Calculated properties

Q: What does r²SCAN+U give for SrCuIrO5 (No. 15)?
A: The field gradient Vzz (Sr) is 9.45 ×10²¹ V/m², the field gradient's asymmetry (Sr) is 0.16, the quadrupole coupling size (Sr) is 69.7 MHz, the highest NQR line (Sr) is 11.6 MHz, the field gradient Vzz (Cu) is -16.4 ×10²¹ V/m² and the field gradient's asymmetry (Cu) is 0.04.

Task: estimate the DFT-r2SCAN result for SrPtGeO5 (C2/c).
Answer: field gradient Vzz (Sr) 13.1 ×10²¹ V/m², field gradient's asymmetry (Sr) 0.29, quadrupole coupling size (Sr) 96.7 MHz, highest NQR line (Sr) 16.0 MHz, field gradient Vzz (Ge) 2.43 ×10²¹ V/m² and field gradient's asymmetry (Ge) 0.15

Task: estimate the DFT-r2SCAN result for Mg3Zr3N (No. 227).
Answer: field gradient Vzz (Zr) -6.75 ×10²¹ V/m², field gradient's asymmetry (Zr) 0.18, quadrupole coupling size (Zr) 28.7 MHz, highest NQR line (Zr) 8.56 MHz and field gradient Vzz (N) 0.02 ×10²¹ V/m²

Q: What does r²SCAN+U give for CsCrF4 (P-62m)?
A: The field gradient Vzz (Cs) is -3.35 ×10²¹ V/m², the field gradient's asymmetry (Cs) is 0.50, the quadrupole coupling size (Cs) is 0.277 MHz, the highest NQR line (Cs) is 0.058 MHz, the field gradient Vzz (Cr) is 3.90 ×10²¹ V/m² and the field gradient's asymmetry (Cr) is 0.02.

Task: estimate the r²SCAN+U result for Fr6NiSi2O8 (P-1).
Answer: field gradient Vzz (Ni) -23.5 ×10²¹ V/m², field gradient's asymmetry (Ni) 0.06, quadrupole coupling size (Ni) 92.0 MHz, highest NQR line (Ni) 46.0 MHz, field gradient Vzz (Si) 2.95 ×10²¹ V/m² and field gradient's asymmetry (Si) 0.23

Task: estimate the DFT-r2SCAN result for CaLa3Fe (No. 221).
Answer: field gradient Vzz (Ca) 0.00 ×10²¹ V/m², field gradient Vzz (La) 4.66 ×10²¹ V/m², field gradient's asymmetry (La) 0.00, quadrupole coupling size (La) 23.2 MHz, highest NQR line (La) 4.98 MHz and field gradient Vzz (Fe) 0.00 ×10²¹ V/m²

Task: estimate the DFT-r2SCAN result for BaAu4Al (No. 12).
Answer: field gradient Vzz (Ba) -4.93 ×10²¹ V/m², field gradient's asymmetry (Ba) 0.26, quadrupole coupling size (Ba) 28.2 MHz, highest NQR line (Ba) 14.2 MHz, field gradient Vzz (Al) -1.52 ×10²¹ V/m² and field gradient's asymmetry (Al) 0.71

Q: What does DFT-r2SCAN give for La3Ir4Zn4 (No. 71)?
A: The field gradient Vzz (Zn) is 2.02 ×10²¹ V/m², the field gradient's asymmetry (Zn) is 0.84, the quadrupole coupling size (Zn) is 5.96 MHz and the highest NQR line (Zn) is 1.62 MHz.

Q: What does DFT-r2SCAN give for Ca2MgZn (Cmcm)?
A: The field gradient Vzz (Ca) is -0.86 ×10²¹ V/m², the field gradient's asymmetry (Ca) is 0.76, the quadrupole coupling size (Ca) is 0.852 MHz, the highest NQR line (Ca) is 0.171 MHz, the field gradient Vzz (Mg) is -0.91 ×10²¹ V/m² and the field gradient's asymmetry (Mg) is 0.48.

Task: estimate the DFT-r2SCAN result for LaMgPdSi2 (No. 119).
Answer: field gradient Vzz (La) 4.03 ×10²¹ V/m², field gradient's asymmetry (La) 0.00, quadrupole coupling size (La) 20.1 MHz, highest NQR line (La) 4.30 MHz, field gradient Vzz (Mg) -0.47 ×10²¹ V/m² and field gradient's asymmetry (Mg) 0.00

Q: What does DFT-r2SCAN give for Sr2AgZn4Ga3 (P-4m2)?
A: The field gradient Vzz (Sr) is 1.66 ×10²¹ V/m², the field gradient's asymmetry (Sr) is 0.47, the quadrupole coupling size (Sr) is 12.2 MHz, the highest NQR line (Sr) is 2.00 MHz, the field gradient Vzz (Ag) is 7.90 ×10²¹ V/m² and the field gradient's asymmetry (Ag) is 0.00.

Task: estimate the DFT-r2SCAN result for La6MgCo2 (No. 12).
Answer: field gradient Vzz (Mg) -0.59 ×10²¹ V/m², field gradient's asymmetry (Mg) 0.67, quadrupole coupling size (Mg) 2.85 MHz, highest NQR line (Mg) 0.794 MHz, field gradient Vzz (Co) 10.5 ×10²¹ V/m² and field gradient's asymmetry (Co) 0.05

Task: estimate the r²SCAN+rVV10 result for Li3CeTh2Te6 (C2/m).
Answer: field gradient Vzz (Th) -2.83 ×10²¹ V/m², field gradient's asymmetry (Th) 0.08, quadrupole coupling size (Th) 213 MHz and highest NQR line (Th) 63.8 MHz

Q: What does DFT-r2SCAN give for VNi6Pd (No. 123)?
A: The field gradient Vzz (V) is -1.74 ×10²¹ V/m², the field gradient's asymmetry (V) is 0.00, the quadrupole coupling size (V) is 2.18 MHz, the highest NQR line (V) is 0.468 MHz, the field gradient Vzz (Pd) is 0.31 ×10²¹ V/m² and the field gradient's asymmetry (Pd) is 0.00.

Task: estimate the DFT-r2SCAN result for Hf2TaRh (No. 123).
Answer: field gradient Vzz (Hf) 1.70 ×10²¹ V/m², field gradient's asymmetry (Hf) 0.00, quadrupole coupling size (Hf) 139 MHz, highest NQR line (Hf) 29.7 MHz, field gradient Vzz (Ta) 26.7 ×10²¹ V/m² and field gradient's asymmetry (Ta) 0.00

Q: What does r²SCAN+rVV10 give for K3MnPu2Se6 (No. 12)?
A: The field gradient Vzz (Mn) is 0.69 ×10²¹ V/m², the field gradient's asymmetry (Mn) is 0.27, the quadrupole coupling size (Mn) is 5.48 MHz and the highest NQR line (Mn) is 1.62 MHz.

Task: estimate the DFT-r2SCAN result for MnNp2N3 (No. 71).
Answer: field gradient Vzz (Mn) -5.10 ×10²¹ V/m², field gradient's asymmetry (Mn) 0.40, quadrupole coupling size (Mn) 40.7 MHz and highest NQR line (Mn) 11.8 MHz

Q: What does DFT-r2SCAN give for LaAg3Zn (No. 107)?
A: The field gradient Vzz (La) is 0.86 ×10²¹ V/m², the field gradient's asymmetry (La) is 0.00, the quadrupole coupling size (La) is 4.28 MHz, the highest NQR line (La) is 0.916 MHz, the field gradient Vzz (Zn) is -2.17 ×10²¹ V/m² and the field gradient's asymmetry (Zn) is 0.00.

Task: estimate the r²SCAN+U result for MnCr2VO8 (No. 65).
Answer: field gradient Vzz (Mn) -3.71 ×10²¹ V/m², field gradient's asymmetry (Mn) 0.25, quadrupole coupling size (Mn) 29.6 MHz, highest NQR line (Mn) 8.78 MHz, field gradient Vzz (Cr) 5.65 ×10²¹ V/m² and field gradient's asymmetry (Cr) 0.79

Q: What does DFT-r2SCAN give for Ga6(BO3)5F3 (No. 176)?
A: The field gradient Vzz (Ga) is 2.23 ×10²¹ V/m², the field gradient's asymmetry (Ga) is 0.25, the quadrupole coupling size (Ga) is 9.23 MHz, the highest NQR line (Ga) is 4.66 MHz, the field gradient Vzz (F) is -8.16 ×10²¹ V/m² and the field gradient's asymmetry (F) is 0.58.

Q: What does DFT-r2SCAN give for CaPd4AuSn2 (No. 166)?
A: The field gradient Vzz (Ca) is -0.64 ×10²¹ V/m², the field gradient's asymmetry (Ca) is 0.00, the quadrupole coupling size (Ca) is 0.627 MHz, the highest NQR line (Ca) is 0.134 MHz, the field gradient Vzz (Sn) is 6.59 ×10²¹ V/m² and the field gradient's asymmetry (Sn) is 0.00.

Task: estimate the r²SCAN+rVV10 result for Cs2NaGdI6 (Fm-3m).
Answer: field gradient Vzz (Cs) 0.00 ×10²¹ V/m², field gradient Vzz (Na) 0.00 ×10²¹ V/m², field gradient Vzz (Gd) 0.00 ×10²¹ V/m², field gradient Vzz (I) 11.8 ×10²¹ V/m², field gradient's asymmetry (I) 0.00 and quadrupole coupling size (I) 197 MHz

Task: estimate the r²SCAN+rVV10 result for SrLaAgTe3 (No. 63).
Answer: field gradient Vzz (Ag) 2.13 ×10²¹ V/m², field gradient's asymmetry (Ag) 0.64, field gradient Vzz (Sr) -2.81 ×10²¹ V/m², field gradient's asymmetry (Sr) 0.15, quadrupole coupling size (Sr) 20.7 MHz and highest NQR line (Sr) 3.44 MHz

Task: estimate the DFT-r2SCAN result for Li2ScPaSe4 (No. 10).
Answer: field gradient Vzz (Sc) 0.43 ×10²¹ V/m², field gradient's asymmetry (Sc) 0.78, quadrupole coupling size (Sc) 2.28 MHz and highest NQR line (Sc) 0.457 MHz

Task: estimate the DFT-r2SCAN result for V3PdC (No. 12).
Answer: field gradient Vzz (Pd) 1.28 ×10²¹ V/m², field gradient's asymmetry (Pd) 0.73, quadrupole coupling size (Pd) 20.5 MHz, highest NQR line (Pd) 5.67 MHz, field gradient Vzz (C) 0.38 ×10²¹ V/m² and field gradient's asymmetry (C) 0.64

Task: estimate the DFT-r2SCAN result for Sc3Mg3PdGe2 (No. 189).
Answer: field gradient Vzz (Sc) -0.75 ×10²¹ V/m², field gradient's asymmetry (Sc) 0.69, quadrupole coupling size (Sc) 3.99 MHz, highest NQR line (Sc) 0.812 MHz, field gradient Vzz (Mg) 0.95 ×10²¹ V/m² and field gradient's asymmetry (Mg) 0.56

Task: estimate the DFT-r2SCAN result for K2PdO2 (No. 71).
Answer: field gradient Vzz (K) 1.58 ×10²¹ V/m², field gradient's asymmetry (K) 0.42, quadrupole coupling size (K) 2.30 MHz, highest NQR line (K) 1.19 MHz, field gradient Vzz (O) -8.30 ×10²¹ V/m² and field gradient's asymmetry (O) 0.60

Task: estimate the DFT-r2SCAN result for LiCuU2O2Se2 (P-4m2).
Answer: field gradient Vzz (Li) 0.00 ×10²¹ V/m², field gradient Vzz (Cu) -0.54 ×10²¹ V/m², field gradient's asymmetry (Cu) 0.02, quadrupole coupling size (Cu) 2.88 MHz, highest NQR line (Cu) 1.44 MHz and field gradient Vzz (Se) -7.49 ×10²¹ V/m²

Q: What does DFT-r2SCAN give for Ba2NF (R3m)?
A: The field gradient Vzz (N) is 0.41 ×10²¹ V/m², the field gradient's asymmetry (N) is 0.00, the quadrupole coupling size (N) is 0.203 MHz, the highest NQR line (N) is 0.153 MHz, the field gradient Vzz (F) is -0.35 ×10²¹ V/m² and the field gradient's asymmetry (F) is 0.00.

Task: estimate the r²SCAN+rVV10 result for CaLa2CBi (P4/mmm).
Answer: field gradient Vzz (Ca) -9.77 ×10²¹ V/m², field gradient's asymmetry (Ca) 0.00, quadrupole coupling size (Ca) 9.64 MHz, highest NQR line (Ca) 2.07 MHz, field gradient Vzz (La) -39.3 ×10²¹ V/m² and field gradient's asymmetry (La) 0.00

Q: What does r²SCAN+U give for BaCu2Si2O7 (No. 62)?
A: The field gradient Vzz (Ba) is -6.63 ×10²¹ V/m², the field gradient's asymmetry (Ba) is 0.08, the quadrupole coupling size (Ba) is 37.8 MHz, the highest NQR line (Ba) is 18.9 MHz, the field gradient Vzz (Cu) is -8.85 ×10²¹ V/m² and the field gradient's asymmetry (Cu) is 0.33.

Q: What does DFT-r2SCAN give for Li2TlAgCl6 (No. 146)?
A: The field gradient Vzz (Tl) is 1.65 ×10²¹ V/m², the field gradient's asymmetry (Tl) is 0.00, the field gradient Vzz (Ag) is 2.01 ×10²¹ V/m² and the field gradient's asymmetry (Ag) is 0.00.